DFT results

- Ga4AlP5 (R3m, rhombohedral), +1.6% (0001) biaxial strain: r2SCAN cell volume per atom 21 Å^3/atom